We ran LC-ωPBE-D3(BJ)/SMD//B3LYP-D4 on the aqueous cleavage of the Si-O bond of Si(GeH₃)₃-OH (a cluster model of SiGe) by OH⁻ (1 M etchant, 3 more waters treated explicitly, associative channel) (remark: this method missed its lab check) and found that its effective activation Gibbs energy at 25 °C (maximum rise above the lowest preceding minimum, reactants included) is 58.5 kJ/mol and its per-bond log10 TST rate (rate in s⁻¹) for 1 M etchant at T = 25 °C is 2.5.
When isolated Mg atom on defective free-standing ML GaSe (one V_Se, upper face) is calculated with r2SCAN+rVV10 (remark: this method missed its lab check; may not be converged; a lower state that displaces an atom of the sheet isn't counted), the E_bind at the most favourable binding site, free-atom reference, positive when bound is 0.95 eV, the ΔE at the most stable site vs. bulk Mg is 0.86 eV and the ΔE_min (ref. adatom on pristine sheet) is -0.82 eV.
We ran optB88-vdW//rev-vdW-DF2 on the reaction CH3CH2I* → CH3CHI* + H* on Ir(111) precovered with 11.6 F per nm² (1.03 nm² cell) (remark: the same calculation in rev-vdW-DF2 missed its lab check on clean surfaces' barriers) and found that its activation energy from the adsorbed reactant is 0.86 eV, its activation barrier for the back reaction starting from separately adsorbed products is 0.83 eV and its ETS(covered) − ETS(clean), both relative to the gas phase is -1.30 eV.
We ran r²SCAN on B on In's site next to interstitial H in zinc-blende InP (F-43m) (charge +1, C3v symmetry, local vibrational mode: the 5th highest of 10, mostly of atoms other than the defect's H and B) and found that its maximum kinetic energy distribution (KED) fraction among the 3 phosphorus atoms 1.97 Å from the defect's boron is 0.30, its 2nd largest fractional contribution to the mode kinetic energy among the 3 P neighbours 1.97 Å away from the B of the defect is 0.30, its mode KE fraction on one P at 1.97 Å from defect B (3rd highest of 3 values) is 0.30 and its fraction of the mode's kinetic energy localized on the defect's B atom is 0.03.
When In_4/SiO₂(101) (α-cristobalite, 2.4 OSiMe3 nm⁻², 2.4 OH nm⁻²) (most stable isomer lying flat on the surface) is calculated with r2SCAN+rVV10 (remark: the flat form isn't level), the min. d(In–In), intracluster is 2.88 Å, the d_min(H_surf) is 3.08 Å, the cluster net charge from Bader analysis is 0.10 e, the cluster-projected net spin moment, Hirshfeld scheme is 1.8 Bohr magnetons and the cluster/support interaction energy with the isolated cluster kept at its adsorbed geometry (positive for attraction) is 0.42 eV.
When a Cl atom (in Cl3Si; bonded to Si, and to Hf of the surface; Cl-Si 2.15 Å, Cl-surface Hf 2.93 Å) of the adsorbed product of the step SiCl3* → SiCl2* + Cl* (earlier: Si2Cl6 dissociates at its bond to SiCl3; SiCl3 = trichlorosilyl) on bare monoclinic HfO2(-111) (coverage 0.76 per nm²) is calculated with r2SCAN ΔSCF on r2SCAN+rVV10 geometries (remark: not checked against measurements; the product may have lower forms), the Cl 2p3/2 XPS chemical shift referenced to the Cl atom bonded to Si in the free Si₂Cl₆ molecule is -2.22 eV, the initial-state contribution to the chlorine 2p3/2 chemical shift from chlorine bonded to silicon in Si₂Cl₆ vapour is -0.81 eV and the final-state effect on the Cl 2p3/2 core-electron binding energy shift from Cl bonded to Si in gaseous Si₂Cl₆ is -1.41 eV.
We ran HSE06 on an As dangling bond (backed by two Ga) with added SH near the interface of Al2O3 on As-terminated GaAs(001) (0.7 Å into the GaAs from interface 1, the upper As-terminated (001) face of GaAs against Al2O3) (remark: one site in one model; this method missed its lab check) and found that its isotropic As-75 hyperfine coupling constant of the atom with the largest spin density, charge state +1 is 304.1 MHz.
When Ga migration by the interstitial mechanism in TaB2 (P6/mmm) is calculated with r²SCAN (remark: not checked against measurements; the ideal crystal is unstable in this method), the migration energy in the (001) plane is 2.93 eV, the upper bound on the 3D migration barrier is 4.29 eV, the transition-state solution energy of Ga, highest saddle, vs. elemental bulk Ga is 11.41 eV, the ΔE (true interstitial − most stable form, on a host atom's site) is 3.93 eV and the activation energy for migration as a true interstitial, with no stop on a host atom's site is 0.37 eV.
We ran CCSD(T)//ωB97X-D3(BJ) on the gas-phase dissociative ionization e⁻ + BCl2(NEt2) → BCl(NEt2) + Cl⁺ + 2 e⁻ (remark: not checked against measurements) and found that its 0 K thermochemical threshold energy is 18.06 eV.
We ran r2SCAN+rVV10 on a tetragonal PbZr₀.₅Ti₀.₅O₃(001) thin film (space group P4mm) with chromium (001) top and bottom electrodes shorted together (16 cation planes thick, ending in (Zr,Ti)O2 below and PbO above, ordered alloy, bcc Cr strained to fit the film, abrupt single-domain model, polarized toward the top interface, at the interface that the polarization points away from) (remark: not checked against measurements) and found that its number of contacts per unit area between film O and electrode Cr atoms is 12.6 per nm², its minimum O(film)–Cr(electrode) interatomic distance d_min is 1.88 Å, its mean interfacial bond length between film O and electrode Cr is 1.88 Å, its number of contacts per unit area between film Ti and electrode Cr atoms is 12.6 per nm², its minimum Ti(film)–Cr(electrode) interatomic distance d_min is 2.97 Å and its mean interfacial bond length between film Ti and electrode Cr is 3.01 Å.
When an In atom (with a share of the trapped electrons; neighbours O at 2.01, 2.16 and 2.19 Å; nearest metal In at 2.74 Å; 4.03 Å from the defect) at interstitial H (charge -1; as a hydroxyl; nearest metals In at 2.6 Å, In at 2.7 Å, In at 2.7 Å, In at 3.0 Å and In at 3.1 Å) in In-Ga-Zn oxide (amorphous, 4:1:1 metal atomic ratio) is calculated with r²SCAN (remark: a learned potential made the glass; it may ionize in a larger cell; metals trap two of the electrons, and in HSE06 such forms are almost never as stable as charge +1), the Δns in the atomic sphere relative to the same atom without the defect is 0.18.
When a single Ni adatom at a type-A step edge (square microfacet) of Re(0001) is calculated with transition-state theory on r2SCAN+rVV10 (remark: this method missed its lab check on barriers), the hop-over (roll-over) step-descent rate per path at 25 °C is 41 s⁻¹, the hop-over (roll-over) step-descent rate per path at 100 °C is 6600 s⁻¹, the hop-over (roll-over) step-descent rate per path at 250 °C is 2.1e+06 s⁻¹ and the hop-over (roll-over) step-descent rate per path at 400 °C is 5.3e+07 s⁻¹.